Zr5InBi3 (P63/mcm) was studied in r²SCAN, where its atomic volume equals 23 Å³/atom.
NiRhAs6 (Pmmn) was studied in r²SCAN, where its atomic volume equals 19 Å³/atom.